Simulation summary

Ca2CoO3 (space group Immm) by PBEsol (remark: doubtful) → near-E_F spin polarization -68.30 %
Pt₂Co (space group I4₁/amd) by r²SCAN → near-E_F spin polarization -40.10 %, largest atomic spin magnetic moment 2.281 μ_B
L12 Pt₃Mn, Ni atom occupying a Mn lattice site, 1 in every 8 substituted by r²SCAN (remark: doubtful) → near-E_F spin polarization 0.72 %, M_tot per cell 31.98 μ_B
AlPtCoMn (space group F-43m), neutral Al vacancy defect, 32 atoms/cell by PBEsol (remark: doubtful: two programs disagree under PBEsol) → near-E_F spin polarization 46.85 %
Pt₂FeW (space group P4/mmm), (1 1 0) surface plane, t_film = 3.8 Å by r²SCAN+rVV10 (remark: doubtful) → near-E_F spin polarization -23.52 %
CaTi2O4 (space group Cmcm), Fe substituting for Ca, 1 in 6 by r²SCAN → near-E_F spin polarization -10.55 %, M_tot per cell 3.931 μ_B, largest atomic spin magnetic moment 3.265 μ_B
TiCrC (space group P-62m), B substituting for C (9-fold site), 1 in 9 by PBEsol → near-E_F spin polarization -21.52 %, M_tot per cell 8.948 μ_B, largest atomic spin magnetic moment 0.915 μ_B
Heusler NbCo2Al (space group Fm-3m) by PBEsol (remark: doubtful) → near-E_F spin polarization 9.79 %
Ni₂Cu₃Rh₃ (space group Amm2) by PBEsol → near-E_F spin polarization -7.56 %, largest atomic spin magnetic moment 0.241 μ_B, Rh₃Ni₅–Rh₃Cu₅ mixing energy (Cmmm endmembers as reference) 29.23 meV atom⁻¹
full-Heusler Co₂FeGe, Al atom occupying a Fe lattice site, 1 in every 8 substituted by PBEsol (remark: doubtful) → near-E_F spin polarization -63.90 %
Co2Ag2Cu3 (space group Cm), Au substituting for Ag (next to 4 Ag, 5 Co and 3 Cu), 1 in 10 by HSE12s (remark: doubtful: the run may have ended in a false, metastable or unconverged electronic or spin state) → near-E_F spin polarization -15.76 %, M_tot per cell 19.65 μ_B, largest atomic spin magnetic moment 2.056 μ_B
Cu₃Ni₄Pd (space group P2/c), Pt atom occupying a Pd lattice site, 1 in every 4 substituted by r²SCAN (remark: doubtful: the average over energy may be far from the value at the Fermi level itself, and can even change the other way) → near-E_F spin polarization -61.72 %
YMn2Si2 (space group I4/mmm), (100) surface, 3.8 Å film by optB86b-vdW (remark: doubtful) → near-E_F spin polarization -21.54 %
Cu₂NiCo₄ (space group R3m), (11-20) surface plane, t_film = 3.7 Å by PBEsol (remark: doubtful) → near-E_F spin polarization -68.12 %
Al₂Cu₃Ni (space group P3m1), Zn atom occupying an Al lattice site (site 1 of 4), 25% Zn doping by vdW-DF → near-E_F spin polarization -5.32 %, largest atomic spin magnetic moment 0.147 μ_B
TbB₁₂ (space group Fm-3m), (0 0 1) surface plane, t_film = 7.4 Å by r²SCAN (remark: doubtful: differences from other cells or methods may come from unequal k-meshes, smearings or other settings) → near-E_F spin polarization 8.35 %
Rh3Ni4, (001) film, about 12 Å thick ({100} on the underlying cubic axes) by PBEsol → near-E_F spin polarization -28.21 %, largest atomic spin magnetic moment 0.747 μ_B
InCoRhHf (space group I-4m2), Fe atom occupying a Rh lattice site, 1 in every 8 substituted by r²SCAN (remark: doubtful: the cells may be in different spin or electronic states, so their differences needn't come from the stated change) → near-E_F spin polarization -5.59 %, M_tot per cell 1.022 μ_B, largest atomic spin magnetic moment 1.598 μ_B
Mn₂CrSi (space group P4/mmm), (1 1 0) surface plane, t_film = 3.9 Å by WC (remark: doubtful) → near-E_F spin polarization -50.61 %, largest atomic spin magnetic moment 2.029 μ_B
Ni₂Co₂GeSi₃ (space group Fmm2), (1 1 0) surface plane, t_film = 11.0 Å by PBEsol (remark: doubtful) → near-E_F spin polarization -7.90 %
Fe5CoNi4 (space group P4/mmm), (110) surface, 5.2 Å film by r²SCAN+rVV10 (remark: doubtful) → near-E_F spin polarization -60.00 %
Pt2Cu, (0001) film, about 13 Å thick, with Ni for the outermost Pt by HSE12 → near-E_F spin polarization -0.54 %, largest atomic spin magnetic moment 1.012 μ_B
CoIrMnGe (space group F-43m), Sn atom occupying a Ge lattice site, 12.5% Sn doping by r²SCAN (remark: doubtful) → near-E_F spin polarization 79.38 %
MoSrF₆ (space group I4/m), (1 1 0) surface plane, t_film = 13.0 Å by PBEsol → near-E_F spin polarization 100 %, largest atomic spin magnetic moment 1.810 μ_B